Relaxed structures from a DFT study of Cd on Ga's site at the Ga core of the 30° Shockley partial in GaAs (F-43m)

They can include metastable forms and reference structures, such as a clean host or a free molecule. Learned potentials proposed many of the starting structures, and made any amorphous part.

The defect in the dipole's cell (As288CdGa287, charge +1), relaxed in r2SCAN:
576
Lattice="21.4436 -19.6645 0.9696 20.3312 19.6645 -0.8532 0 0 16.0337" pbc="T T T"
As 12.496 9.404 -0.364
Ga 28.722 10.223 -0.287
As 17.197 6.129 -0.186
Ga 26.45 6.947 -0.19
As 19.489 9.394 -0.167
As 26.424 9.394 -0.205
Ga 14.836 10.2 -0.23
Ga 21.803 10.209 -0.157
As 14.865 12.653 -0.207
Ga 24.114 13.479 -0.152
As 21.911 2.85 -0.065
Ga 17.263 3.68 -0.117
Ga 24.209 3.673 -0.083
As 24.15 6.123 -0.146
Ga 19.515 6.942 -0.15
As 21.806 12.662 -0.127
Ga 17.19 13.484 -0.135
As 24.138 15.933 -0.082
As 17.284 15.942 -0.039
Ga 19.601 16.776 -0.017
As 12.971 -0.455 0.141
Ga 15.217 0.414 0.054
Ga 22.033 0.4 0.051
Ga 12.988 -2.915 0.285
Ga 26.829 -2.876 0.264
As 29.293 -6.945 0.403
As 31.66 -3.601 0.404
Ga 10.729 -6.301 0.468
Ga 31.627 -6.085 0.491
As 10.758 -3.893 0.473
As 8.393 -7.008 0.592
Ga 6.1 -2.9 0.715
Ga 34.042 -2.828 0.863
As 6.137 -0.427 0.852
Ga 3.899 0.443 0.956
As 41.206 -0.42 1.086
Ga 38.913 0.417 1.138
As 34.155 -0.362 1.25
As 4.22 2.884 1.198
Ga 6.582 3.686 1.263
As 6.637 6.143 1.366
Ga 34.488 3.781 1.518
As 34.526 6.214 1.543
Ga 8.983 6.927 1.555
Ga 11.332 10.247 1.615
As 11.428 2.808 1.681
As 32.192 3.007 1.697
As 13.691 6.127 1.719
Ga 29.891 7.028 1.702
As 29.886 9.458 1.705
As 9.58 -0.62 1.76
Ga 13.744 3.673 1.797
As 27.614 6.146 1.807
Ga 16.021 6.934 1.806
As 16.008 9.386 1.783
As 22.961 9.39 1.843
Ga 18.329 10.208 1.837
Ga 25.268 10.207 1.809
As 25.263 12.656 1.834
As 18.436 2.854 1.912
As 25.372 2.858 1.929
Ga 20.744 3.671 1.927
Ga 27.659 3.693 1.885
As 20.68 6.122 1.864
Ga 22.989 6.938 1.859
As 18.347 12.664 1.868
Ga 20.664 13.485 1.89
As 30.042 -0.414 2.006
Ga 25.496 0.406 2.048
As 20.727 15.941 1.975
Ga 23.037 16.774 1.956
As 16.284 -0.414 2.114
As 23.207 -0.423 2.067
Ga 11.765 0.396 2.074
Ga 18.584 0.408 2.072
As 18.732 -16.785 2.203
Ga 21.046 -15.954 2.17
As 21.108 -13.5 2.248
As 21.034 -3.686 2.195
Ga 16.409 -2.864 2.216
Ga 23.342 -2.874 2.204
Ga 16.503 -12.654 2.313
Ga 23.429 -12.684 2.259
As 16.502 -10.208 2.334
As 23.449 -10.228 2.288
Ga 18.813 -9.399 2.29
Ga 25.775 -9.418 2.332
As 25.765 -6.961 2.308
As 18.787 -6.949 2.274
Ga 21.099 -6.138 2.259
As 14.116 -3.699 2.305
As 28.048 -3.687 2.292
Ga 30.372 -2.841 2.321
Ga 14.156 -6.15 2.351
Ga 28.092 -6.146 2.378
Ga 9.556 -3.007 2.404
Ga 32.174 0.656 2.376
As 30.451 -10.262 2.482
Ga 11.874 -9.425 2.471
As 11.86 -6.987 2.496
As 32.798 -6.94 2.533
Ga 7.234 -6.2 2.612
Ga 35.143 -6.16 2.745
As 7.252 -3.756 2.665
Ga 7.488 0.414 2.742
As 35.202 -3.698 2.849
Ga 37.557 -2.895 2.929
As 2.832 -0.424 2.965
Ga 0.549 0.423 3.018
As 37.786 -0.435 3.131
Ga 35.506 0.375 3.211
As 7.795 2.826 3.256
As 35.621 2.864 3.454
Ga 10.17 3.584 3.606
As 10.164 6.068 3.592
Ga 33.376 7.011 3.565
As 12.497 9.398 3.646
Ga 31.078 3.859 3.708
As 31.05 6.272 3.691
Ga 12.494 6.925 3.698
Ga 28.729 10.24 3.728
As 14.929 2.852 3.845
As 17.195 6.114 3.825
Ga 26.455 6.958 3.815
As 19.493 9.39 3.843
As 26.429 9.406 3.805
Ga 14.832 10.205 3.769
As 14.856 12.666 3.789
As 21.915 2.854 3.944
As 28.842 2.866 3.863
Ga 17.256 3.664 3.896
Ga 24.212 3.677 3.925
As 24.155 6.128 3.865
Ga 19.513 6.936 3.861
Ga 21.808 10.209 3.852
As 21.821 12.665 3.882
Ga 17.186 13.479 3.873
Ga 24.132 13.489 3.857
As 24.191 15.947 3.927
Ga 28.915 0.387 4.026
As 17.249 15.937 3.961
Ga 19.574 16.77 3.987
As 19.769 -0.417 4.074
As 26.634 -0.424 4.081
Ga 15.061 0.41 4.088
Ga 22.061 0.406 4.063
As 22.187 -16.781 4.165
Ga 17.584 -15.953 4.224
Ga 24.516 -15.952 4.179
As 17.573 -3.686 4.218
As 24.528 -3.693 4.224
Ga 19.872 -2.867 4.188
As 12.735 -0.433 4.197
As 17.643 -13.497 4.295
As 24.586 -13.497 4.265
Ga 19.955 -12.677 4.26
Ga 26.918 -12.687 4.33
As 19.966 -10.222 4.29
As 26.951 -10.225 4.35
Ga 22.284 -9.409 4.288
As 15.327 -6.956 4.34
As 22.265 -6.955 4.271
Ga 17.631 -6.136 4.279
Ga 24.585 -6.148 4.296
Ga 12.94 -2.88 4.298
Ga 26.846 -2.873 4.26
As 13.048 -10.224 4.44
Ga 15.351 -9.401 4.35
As 29.3 -6.939 4.408
As 31.66 -3.589 4.399
Ga 29.287 -9.413 4.459
Ga 10.668 -6.131 4.487
Ga 31.632 -6.078 4.498
As 10.636 -3.654 4.498
As 8.382 -6.982 4.607
Ga 6.175 -2.902 4.72
Ga 34.048 -2.861 4.833
As 6.409 -0.438 4.814
Ga 4.081 0.417 4.935
Ga 32.262 0.655 4.873
As 41.167 -0.428 5.113
As 34.386 -0.436 5.239
Ga 38.889 0.417 5.173
As 4.247 2.873 5.198
Ga 6.596 3.675 5.257
As 6.646 6.136 5.363
Ga 34.521 3.771 5.472
As 34.54 6.208 5.54
As 32.24 2.984 5.646
Ga 8.987 6.925 5.557
Ga 11.33 10.245 5.622
As 11.385 2.784 5.712
As 13.678 6.108 5.733
Ga 29.895 7.02 5.713
As 29.888 9.452 5.719
Ga 13.723 3.647 5.815
Ga 27.666 3.692 5.841
As 27.615 6.146 5.811
Ga 16.013 6.923 5.809
As 16.005 9.376 5.779
Ga 18.326 10.203 5.842
Ga 25.265 10.203 5.819
As 18.439 2.855 5.921
As 25.378 2.857 5.934
Ga 20.746 3.673 5.935
As 20.681 6.123 5.874
Ga 22.989 6.939 5.866
As 22.959 9.389 5.855
As 18.348 12.66 5.872
As 25.257 12.65 5.852
Ga 20.666 13.484 5.892
Ga 23.041 16.781 5.946
As 30.26 -0.353 5.992
As 20.73 15.941 5.965
As 16.305 -0.419 6.064
As 23.208 -0.421 6.092
Ga 18.596 0.408 6.05
Ga 25.5 0.406 6.071
As 18.726 -16.784 6.208
Ga 21.041 -15.951 6.18
As 21.035 -3.685 6.205
Ga 16.41 -2.869 6.211
Ga 23.343 -2.873 6.204
As 21.105 -13.497 6.256
Ga 16.512 -12.654 6.313
Ga 23.426 -12.675 6.268
As 16.506 -10.208 6.345
As 23.451 -10.22 6.295
Ga 18.815 -9.398 6.299
Ga 25.778 -9.41 6.342
As 25.775 -6.95 6.314
As 18.787 -6.947 6.286
Ga 14.161 -6.154 6.345
Ga 21.099 -6.137 6.268
As 14.118 -3.704 6.284
As 28.074 -3.665 6.291
Ga 30.403 -2.801 6.323
Ga 11.626 0.385 6.27
Ga 11.873 -9.427 6.44
As 11.863 -6.99 6.436
Ga 28.105 -6.131 6.383
As 30.451 -10.264 6.489
As 32.793 -6.943 6.541
Ga 7.226 -6.209 6.638
Ga 9.524 -3.004 6.625
As 7.228 -3.77 6.716
Ga 35.142 -6.176 6.757
As 35.195 -3.716 6.821
Ga 37.545 -2.898 6.944
As 2.861 -0.416 6.913
Ga 7.347 0.434 6.943
Ga 0.568 0.421 6.993
As 37.759 -0.433 7.175
Ga 35.497 0.446 7.238
As 9.515 -0.612 7.252
As 7.757 2.851 7.285
As 35.626 2.902 7.452
Ga 10.147 3.6 7.629
As 10.154 6.077 7.604
Ga 33.377 7.022 7.554
Ga 31.076 3.769 7.653
As 31.075 6.208 7.684
Ga 12.488 6.927 7.706
As 12.494 9.398 7.654
Ga 28.721 10.225 7.738
As 17.195 6.13 7.835
Ga 26.45 6.946 7.819
As 26.424 9.394 7.813
Ga 14.837 10.189 7.768
As 14.867 12.638 7.784
As 14.948 2.852 7.853
As 28.822 2.892 7.859
Ga 17.26 3.682 7.902
Ga 24.212 3.674 7.927
As 24.15 6.124 7.873
Ga 19.513 6.943 7.869
As 19.487 9.394 7.854
Ga 21.801 10.209 7.862
As 21.805 12.662 7.894
Ga 17.188 13.48 7.877
Ga 24.113 13.48 7.868
As 24.139 15.933 7.94
Ga 29.019 0.449 7.96
As 21.913 2.851 7.953
As 17.275 15.94 7.956
Ga 19.596 16.772 7.985
As 19.734 -0.415 8.089
As 26.725 -0.416 8.066
Ga 15.215 0.415 8.072
Ga 22.037 0.401 8.076
As 22.192 -16.783 8.167
Ga 24.522 -15.956 8.179
Ga 17.605 -15.947 8.235
As 17.562 -3.681 8.228
As 24.526 -3.687 8.222
Ga 19.867 -2.865 8.197
Ga 26.841 -2.873 8.245
As 12.969 -0.455 8.159
As 17.646 -13.493 8.303
As 24.587 -13.501 8.265
Ga 19.959 -12.675 8.27
Ga 26.922 -12.699 8.332
As 19.97 -10.221 8.298
Ga 22.287 -9.407 8.297
As 15.313 -6.95 8.35
As 22.27 -6.953 8.277
Ga 17.621 -6.133 8.288
Ga 24.59 -6.143 8.3
Ga 12.987 -2.914 8.304
As 13.028 -10.2 8.442
As 26.95 -10.235 8.356
Ga 15.341 -9.399 8.356
As 29.292 -6.947 8.416
As 31.634 -3.606 8.409
Ga 29.283 -9.422 8.467
Ga 10.728 -6.299 8.487
Ga 31.625 -6.097 8.513
As 10.758 -3.892 8.493
As 8.392 -7.006 8.616
Ga 6.1 -2.899 8.736
Ga 34.023 -2.927 8.82
As 6.137 -0.426 8.873
Ga 3.897 0.441 8.98
As 41.205 -0.425 9.12
As 34.297 -0.448 9.198
Ga 38.911 0.412 9.192
As 4.218 2.883 9.218
Ga 6.58 3.684 9.281
As 6.634 6.139 9.384
Ga 34.545 3.793 9.477
As 34.533 6.221 9.536
Ga 32.224 0.64 9.606
Ga 8.981 6.923 9.572
Ga 11.326 10.247 9.631
As 11.427 2.809 9.698
As 32.231 3.029 9.685
As 13.689 6.129 9.738
Ga 29.908 6.997 9.701
As 29.894 9.435 9.72
As 9.58 -0.619 9.779
Ga 13.743 3.675 9.815
As 27.619 6.147 9.818
Ga 16.017 6.945 9.824
As 15.999 9.399 9.8
Ga 25.266 10.206 9.825
As 18.434 2.856 9.93
As 25.378 2.854 9.938
Ga 20.743 3.673 9.943
Ga 27.657 3.699 9.859
As 20.678 6.124 9.882
Ga 22.987 6.94 9.875
As 22.959 9.391 9.862
Ga 18.322 10.214 9.854
As 18.337 12.67 9.888
As 25.262 12.655 9.853
Ga 20.656 13.487 9.908
As 20.71 15.942 9.99
Ga 23.025 16.773 9.973
As 16.28 -0.414 10.131
As 23.238 -0.42 10.081
As 30.132 -0.425 10.063
Ga 11.765 0.397 10.091
Ga 18.579 0.409 10.09
Ga 25.54 0.404 10.053
As 18.733 -16.786 10.221
Ga 21.048 -15.956 10.189
As 21.044 -3.683 10.209
Ga 16.41 -2.865 10.233
Ga 23.355 -2.872 10.212
As 21.106 -13.5 10.265
Ga 16.515 -12.653 10.32
Ga 23.428 -12.685 10.275
As 16.505 -10.207 10.347
As 23.447 -10.229 10.304
Ga 18.817 -9.397 10.304
Ga 25.772 -9.421 10.347
As 25.76 -6.962 10.321
As 18.791 -6.947 10.289
Ga 21.103 -6.135 10.273
As 14.117 -3.701 10.322
As 28.014 -3.687 10.281
Ga 30.34 -2.902 10.345
Ga 14.156 -6.153 10.367
Ga 28.087 -6.153 10.391
Ga 9.555 -3.006 10.423
As 30.446 -10.268 10.5
Ga 11.876 -9.431 10.483
As 11.861 -6.992 10.512
As 32.793 -6.946 10.553
Ga 7.232 -6.198 10.633
Ga 35.152 -6.176 10.732
As 7.252 -3.755 10.685
As 35.222 -3.752 10.763
Ga 7.49 0.415 10.761
Ga 37.524 -2.915 10.918
As 2.826 -0.426 10.989
Ga 0.541 0.418 11.049
As 37.7 -0.435 11.159
Ga 35.446 0.499 11.26
As 7.795 2.827 11.274
As 35.625 2.945 11.464
Ga 10.17 3.586 11.624
As 10.164 6.07 11.61
Ga 33.389 6.997 11.574
Ga 31.034 3.804 11.712
As 31.069 6.228 11.697
Ga 12.492 6.931 11.716
As 12.494 9.405 11.665
Ga 28.733 10.23 11.738
As 17.19 6.123 11.843
Ga 26.455 6.956 11.827
As 26.43 9.404 11.819
Ga 14.825 10.228 11.791
As 14.838 12.689 11.815
As 14.928 2.854 11.862
As 28.8 2.892 11.881
Ga 17.254 3.671 11.913
Ga 24.213 3.677 11.935
As 24.155 6.128 11.878
Ga 19.509 6.941 11.878
As 19.488 9.395 11.86
Ga 21.803 10.212 11.869
As 21.815 12.668 11.899
Ga 17.169 13.495 11.89
Ga 24.127 13.488 11.873
As 24.183 15.946 11.944
As 21.917 2.853 11.956
As 17.217 15.954 11.978
Ga 19.548 16.77 12.002
As 19.771 -0.418 12.084
As 26.688 -0.425 12.093
Ga 15.059 0.411 12.104
Ga 22.063 0.403 12.067
Ga 28.962 0.454 12.052
As 22.181 -16.786 12.187
Ga 24.51 -15.957 12.198
Ga 17.612 -15.931 12.242
As 17.577 -3.688 12.234
As 24.53 -3.688 12.241
Ga 19.878 -2.869 12.203
As 12.734 -0.434 12.213
As 17.647 -13.48 12.314
As 24.577 -13.505 12.283
Ga 19.961 -12.669 12.278
Ga 26.909 -12.699 12.347
As 19.969 -10.216 12.307
Ga 22.286 -9.406 12.305
As 22.267 -6.951 12.287
Ga 17.631 -6.139 12.295
Ga 24.588 -6.146 12.313
Ga 12.941 -2.881 12.315
Ga 26.852 -2.882 12.277
As 26.934 -10.243 12.367
Ga 15.351 -9.407 12.365
As 15.327 -6.96 12.355
As 29.263 -6.978 12.425
As 31.495 -3.664 12.387
As 13.048 -10.236 12.452
Ga 29.265 -9.44 12.477
Ga 10.67 -6.136 12.503
Ga 31.579 -6.113 12.509
As 10.637 -3.659 12.515
As 8.384 -6.99 12.621
Ga 6.169 -2.901 12.737
As 6.411 -0.438 12.831
Cd 33.946 -2.908 12.855
Ga 4.084 0.415 12.951
As 41.126 -0.425 13.131
Ga 38.833 0.415 13.202
As 4.248 2.871 13.215
As 34.289 -0.329 13.258
Ga 6.597 3.675 13.275
As 6.646 6.135 13.38
Ga 34.538 3.793 13.522
As 34.534 6.224 13.568
Ga 8.988 6.927 13.575
Ga 11.329 10.262 13.639
Ga 32.218 0.716 13.702
As 11.386 2.785 13.729
As 32.204 3.094 13.726
As 13.678 6.112 13.75
Ga 29.901 7.001 13.726
As 29.892 9.438 13.726
Ga 13.724 3.65 13.832
As 27.612 6.151 13.828
Ga 16.01 6.935 13.829
As 15.997 9.392 13.802
Ga 25.265 10.201 13.834
As 18.44 2.855 13.934
As 25.365 2.854 13.948
Ga 20.748 3.672 13.949
Ga 27.643 3.706 13.891
As 20.681 6.123 13.888
Ga 22.989 6.938 13.882
As 22.959 9.388 13.869
Ga 18.321 10.211 13.859
As 25.257 12.649 13.865
As 18.339 12.668 13.887
Ga 20.659 13.488 13.909
As 20.715 15.945 13.981
Ga 23.03 16.78 13.961
As 16.305 -0.42 14.078
As 23.205 -0.424 14.094
As 30.141 -0.411 14.091
Ga 18.597 0.407 14.061
Ga 25.495 0.403 14.073
As 18.712 -16.785 14.235
Ga 21.033 -15.954 14.2
As 21.038 -3.686 14.223
Ga 16.411 -2.871 14.226
Ga 23.347 -2.875 14.225
As 21.1 -13.498 14.275
Ga 23.421 -12.679 14.286
Ga 16.514 -12.648 14.337
As 23.445 -10.224 14.314
Ga 18.816 -9.396 14.317
As 25.764 -6.957 14.335
As 18.787 -6.946 14.303
Ga 21.1 -6.138 14.286
As 14.119 -3.707 14.299
As 28.029 -3.678 14.335
Ga 11.628 0.386 14.287
As 16.504 -10.204 14.364
Ga 25.772 -9.417 14.36
Ga 14.161 -6.157 14.36
Ga 28.092 -6.145 14.406
Ga 30.368 -2.89 14.364
As 30.451 -10.263 14.506
Ga 11.876 -9.437 14.456
As 11.864 -6.998 14.451
As 32.794 -6.927 14.553
Ga 7.226 -6.211 14.65
Ga 9.524 -3.005 14.639
As 7.227 -3.772 14.729
Ga 35.144 -6.136 14.807
As 2.858 -0.416 14.923
As 35.234 -3.701 14.963
Ga 37.536 -2.899 14.999
Ga 0.565 0.421 14.996
Ga 7.35 0.435 14.959
As 37.668 -0.419 15.198
As 9.517 -0.613 15.267
Ga 35.393 0.507 15.323
As 7.759 2.853 15.302
As 35.611 2.946 15.517
Ga 10.149 3.602 15.646
As 10.155 6.08 15.621
Ga 33.372 7.021 15.597
As 31.057 6.235 15.723
Ga 12.489 6.932 15.723
Ga 31.032 3.806 15.778
As 14.95 2.851 15.868
As 28.791 2.892 15.892
Ga 28.92 0.447 16.045
As 19.732 -0.416 16.1
As 26.652 -0.423 16.088
As 22.19 -16.784 16.183
Ga 24.521 -15.956 16.194
As 17.561 -3.682 16.245
Ga 19.865 -2.866 16.213
Ga 17.597 -15.934 16.262
As 17.644 -13.483 16.327
As 24.587 -13.501 16.282
Ga 19.957 -12.672 16.29
Ga 26.922 -12.699 16.348
As 19.969 -10.219 16.317
Ga 22.285 -9.408 16.316
As 22.266 -6.955 16.297
Ga 17.62 -6.133 16.306
Ga 24.585 -6.147 16.323
As 24.517 -3.692 16.255
As 26.95 -10.235 16.373
Ga 15.34 -9.398 16.378
As 15.312 -6.95 16.368
As 13.027 -10.201 16.466
Ga 29.284 -9.419 16.482
